Simulation summary

According to r2SCAN+rVV10, C17H20AlNS in P-1, No. 2 has an electron density of states mass of 8.7 m_e, an effective density of conduction states at 300 K of 6.5e+20 per cm³, a distance to the next conduction band of 0.02 eV, a hole mass of 12 m_e, a hole density of states mass of 9.9 m_e and an effective density of valence states at 300 K of 7.8e+20 per cm³.
According to r2SCAN+U, BaMn2V2O8 in I41/acd, No. 142 has an electron effective mass of 21.00 m_e.
At the r²SCAN level, LaPt4In6 in I-42m, No. 121 shows a states at the Fermi level per eV per atom of its element (La 5d) of 0.25, a states at the Fermi level per eV per atom of its element (La 4f) of 0.021, a states at the Fermi level per eV per atom of its element (Pt 5d) of 0.13, a states at the Fermi level per eV per atom of its element (In 5s) of 0.016 and a states at the Fermi level per eV per atom of its element (In 5p) of 0.16.
At the r2SCAN + spin-orbit coupling level, Ba7Nb4MoO20 in P3m1 shows a valence spin splitting of 0.00 meV, a conduction spin splitting of 2 meV and a conduction spin splitting coefficient α of 0.06 eV Å.
At the r2SCAN+U level, Li5Cr2O8 in P-1, No. 2 shows a site moments (Cr) of 0.45 μB.
At the r²SCAN level, Ca4Mg3H14 in P-62m, No. 189 shows a distance to the next valence band of 1.17 eV.
According to r2SCAN+U, MgFeV(P2O7)2 in P1, No. 1 has a mean Bader basin volume (Mg) of 5.3 Å³, a mean Bader basin volume (Fe) of 7.6 Å³, a mean Bader basin volume (V) of 8.2 Å³, a mean Bader basin volume (P) of 2.8 Å³ and a mean Bader basin volume (O) of 15.4 Å³.
According to r2SCAN+rVV10 shifted to the HSE06 gap, Rb2CeAu2Se4 in C2/m has a refractive index at 589 nm (nearly perpendicular to the ab plane) of 2.75, a refractive index at 589 nm (along b) of 3.19 and a refractive index at 589 nm (at 3° from a) of 3.45.
At the r²SCAN level, Hf3AlN in Cmcm shows a plasma frequency of 3.94 eV, a rms Fermi velocity of 4.63 ×10⁵ m/s, a resistivity times mean free path of 15.5 ×10⁻¹⁶ Ω m², a lowest plasma frequency of 1.89 eV, a highest plasma frequency of 5.64 eV and a resistivity times mean free path along best axis of 8.19 ×10⁻¹⁶ Ω m².
At the r²SCAN level, Mg4Au3 in R-3m, No. 166 shows a volume of 19.1 Å³/atom.
According to r²SCAN, Mg3RhAu2 in P4/mmm, No. 123 has a permittivity at 633 nm (ε1) of -18 and a permittivity at 633 nm (ε2) of 13.
At the r²SCAN level, SrZnIn in P-6m2, No. 187 shows a mean Bader charge (Sr) of 1.35 e, a mean Bader charge (Zn) of -0.54 e and a mean Bader charge (In) of -0.81 e.
According to r2SCAN+rVV10, KZnScCl6 in P-31c, No. 163 has a formation energy of -2.11 eV/atom.
At the r²SCAN level, HfCu5Au6 in Immm shows a states at the Fermi level of 0.29 per eV per atom.
At the r²SCAN level, Rb2LiGdF6 in Fm-3m shows a field gradient Vzz (Rb) of 0.00 ×10²¹ V/m², a field gradient Vzz (Li) of 0.00 ×10²¹ V/m², a field gradient Vzz (Gd) of 0.00 ×10²¹ V/m², a field gradient Vzz (F) of 1.06 ×10²¹ V/m² and a field gradient's asymmetry (F) of 0.00.
At the r²SCAN level, MgTe6O13 in R-3, No. 148 shows a gap slope with pressure of 22.5 meV/GPa, a calculated gap slope with log volume of -1.06 eV and a hydrostatic bulk modulus of 47.1 GPa.